Simulation summary

Pd2SeS (C2/c); r2SCAN+rVV10; ρ_calc: 7.28 g/cm3; energy relative to the most stable decomposition products: 2 meV/atom; crystal binding energy relative to isolated atoms: 4.09 eV atom⁻¹
Sc2CdGa (#225); DFT-r2SCAN; ρ_calc: 5.60 g/cm3; crystal binding energy relative to isolated atoms: 3.47 eV atom⁻¹; Fermi-level density of states: 0.714 per eV per atom